compound  space group  functional  result
GeSi2O6  C2  r2SCAN0  computed E$_{gap}$ 7.90 eV
GaCuBaH$_{6}$  #216  GGA-PBEsol  electronic DOS in a window of about ±0.2 eV centered on the Fermi energy 0.125 states/eV per atom